Relaxed structures from a DFT study of the aqueous cleavage of the Ge-Ge bond of Ge(OH)3-GeH3 (a cluster model of germanium) by HF2⁻ with NH4⁺; 3 further explicit waters, its parts already together

They can include metastable forms and fragments. Learned potentials proposed many of the starting structures.

The reactants' complex (2 F, 2 Ge, 17 H, 1 N and 6 O atoms, singlet), relaxed in B3LYP-D4 in a continuum of water:
28
pbc="F F F"
O -1.001 -0.045 1.303
Ge -0.238 1.587 1.289
O -1.731 2.544 0.964
O 0.803 1.674 -0.195
Ge 1.105 2.177 3.233
F 1.397 -1.19 -2.607
F 0.821 -1.931 1.052
N -0.426 -2.692 -1.25
O -2.375 -0.603 -0.977
O 2.206 -0.557 -0.418
O -0.431 0.786 -2.446
H -0.321 -0.774 1.278
H -1.582 3.498 1.052
H 0.296 1.454 -1.028
H 0.218 2.039 4.478
H 1.592 3.622 3.056
H 2.286 1.197 3.283
H 1.667 -1.171 0.244
H 0 -2.597 -0.299
H -1.309 -2.149 -1.262
H -0.602 -3.674 -1.48
H 0.241 -2.258 -1.928
H -2.002 -0.363 -0.09
H -3.334 -0.48 -0.915
H 1.797 0.355 -0.293
H 1.906 -0.848 -1.4
H 0.221 0.061 -2.605
H -1.205 0.337 -2.04

The products' complex (2 F, 2 Ge, 17 H, 1 N and 6 O atoms, singlet), relaxed in B3LYP-D4 in a continuum of water:
28
pbc="F F F"
O -2.685 -0.203 0.309
Ge -1.992 1.439 0.032
O -3.018 2.76 -0.615
O -0.254 1.732 0.415
Ge 3.239 0.781 -1.066
F -2.444 1.901 1.74
F -1.508 0.937 -1.738
N 0.717 -0.555 1.864
O 1.337 -2.312 -0.249
O -0.208 -1.365 -2.303
O -1.862 -1.537 2.571
H -2.584 -0.76 -0.48
H -0.651 -0.508 -2.114
H 0.284 1.64 -0.389
H 4.282 1.829 -1.493
H 3.104 0.782 0.465
H 1.882 1.127 -1.704
H -2.981 2.762 -1.585
H 0.474 0.357 1.427
H 1.454 -0.43 2.563
H -0.145 -0.942 2.302
H 1.036 -1.21 1.111
H 0.804 -1.957 -1.005
H 2.258 -2.24 -0.541
H 3.684 -0.613 -1.545
H 0.323 -1.203 -3.097
H -2.306 -1.145 3.338
H -2.238 -1.065 1.788

An intermediate (2 F, 2 Ge, 17 H, 1 N and 6 O atoms, singlet), relaxed in B3LYP-D4 in a continuum of water:
28
pbc="F F F"
O 0.372 0.376 -1.216
Ge -1.116 1.087 0.022
O -0.793 -0.35 1.116
O -2.225 0.699 -1.361
Ge 0.021 3.213 0.377
F -2.603 1.548 1.107
F 0.411 -1.932 -2.218
N 0.348 -2.78 0.256
O 1.68 -0.155 2.351
O 2.752 0.604 -0.035
O -2.238 -1.899 -2.442
H 1.283 0.472 -0.812
H -1.478 -0.38 1.805
H -3.131 0.942 -1.108
H 1.167 3.387 -0.63
H 0.564 3.2 1.815
H -1.021 4.331 0.215
H 0.34 -0.554 -1.634
H -0.112 -1.951 0.692
H 1.272 -2.923 0.674
H -0.221 -3.618 0.405
H 0.437 -2.567 -0.781
H 1.656 0.545 3.021
H 0.761 -0.203 1.996
H 3.007 1.539 -0.01
H 2.465 0.387 0.889
H -1.258 -2.017 -2.432
H -2.339 -1.001 -2.061

The reactants' complex (2 F, 2 Ge, 17 H, 1 N and 6 O atoms, singlet), relaxed in B3LYP-D4 in a continuum of water:
28
pbc="F F F"
O -0.74 0.361 -1.147
Ge 1.101 0.247 -1.115
O 1.71 1.842 -1.647
O 1.395 0.008 0.642
Ge 1.948 -1.622 -2.419
F 0.555 2.035 2.029
F -2.402 -0.473 2.595
N -0.354 -2.051 1.541
O 1.105 3.764 0.182
O -1.723 1.321 1.219
O -1.653 -2.264 -0.992
H -1.066 0.8 -1.95
H 1.467 2.573 -1.016
H 1.113 0.796 1.196
H 3.465 -1.455 -2.578
H 1.241 -1.604 -3.78
H 1.61 -2.898 -1.637
H -2.103 0.36 1.953
H -1.074 -1.59 2.129
H -0.812 -2.34 0.65
H 0.049 -2.858 2.024
H 0.387 -1.352 1.305
H 0.286 4.239 -0.025
H 0.87 3.153 0.938
H -0.842 1.655 1.598
H -1.472 0.966 0.328
H -2.617 -2.303 -0.902
H -1.445 -1.31 -1.122

An intermediate (2 F, 2 Ge, 17 H, 1 N and 6 O atoms, singlet), relaxed in B3LYP-D4 in a continuum of water:
28
pbc="F F F"
O -1.513 -0.491 1.667
Ge -2.466 -0.373 0.2
O -2.257 1.261 -0.467
O -2.256 -1.713 -0.908
Ge 0.624 -1.467 -2.516
F 1.935 1.352 1.009
F -4.158 -0.522 0.676
N 0.443 2.012 -1.154
O 0.501 -2.295 1.842
O -0.242 1.646 2.474
O 2.361 -0.972 0.697
H -1.082 0.376 1.964
H -2.797 1.417 -1.261
H -1.365 -1.67 -1.388
H 0.967 -0.022 -3.128
H 2.059 -1.601 -1.795
H 1.093 -2.267 -3.814
H 2.168 0.095 0.839
H 0.536 2.993 -1.435
H 0.707 1.4 -1.941
H -0.543 1.808 -0.895
H 1.066 1.809 -0.335
H 0.67 -2.459 2.783
H -0.283 -1.689 1.813
H -0.659 2.474 2.193
H 0.602 1.588 1.956
H 2.257 -1.179 -0.265
H 1.629 -1.511 1.185

An intermediate (2 F, 2 Ge, 17 H, 1 N and 6 O atoms, singlet), relaxed in B3LYP-D4 in a continuum of water:
28
pbc="F F F"
O 3.139 0.37 -0.507
Ge 1.641 0.366 -1.455
O 1.056 -1.223 -1.92
O 0.541 1.395 -0.546
Ge -2.322 1.547 -2.144
F 1.978 1.129 -3.006
F -1.754 0.575 2.809
N -1.917 -0.998 0.423
O 2.231 -0.942 1.903
O 0.511 -2.429 0.434
O 0.47 1.272 2.134
H 3.853 -0.133 -0.935
H 0.847 -1.766 -1.111
H -0.831 0.903 2.557
H -3.575 0.566 -2.247
H -2.065 1.649 -3.712
H -3.173 2.887 -2.023
H -1.849 -0.289 -0.331
H -0.388 1.418 -0.969
H -2.743 -1.584 0.261
H -1.055 -1.59 0.435
H -2.008 -0.506 1.329
H 1.647 -0.203 2.175
H 2.741 -0.555 1.164
H 0.604 -3.381 0.588
H 1.158 -1.973 1.039
H 0.77 2.114 2.513
H 0.496 1.381 1.143

An intermediate (2 F, 2 Ge, 17 H, 1 N and 6 O atoms, singlet), relaxed in B3LYP-D4 in a continuum of water:
28
pbc="F F F"
O -1.733 -0.753 -1.799
Ge -1.74 -0.16 -0.007
O -1.126 1.509 -0.478
O -3.555 -0.226 0.085
Ge -0.238 -1.83 0.925
F -1.861 0.63 1.88
F 2.5 -0.252 -1.81
N 0.512 -1.782 -2.925
O 0.158 1.421 3.345
O 1.544 1.614 -0.74
O 2.357 1.711 1.792
H -2.243 -0.174 -2.387
H -1.22 2.094 0.291
H -3.826 0.079 0.966
H 1.027 -1.116 1.428
H -0.938 -2.524 2.107
H 0.147 -2.879 -0.134
H 2.042 0.612 -1.302
H 0.601 -2.769 -2.664
H -0.385 -1.385 -2.519
H 1.321 -1.246 -2.541
H 0.502 -1.708 -3.947
H -0.62 1.136 2.796
H -0.111 2.256 3.755
H 0.547 1.548 -0.696
H 1.855 1.644 0.213
H 2.923 0.95 1.994
H 1.559 1.6 2.374
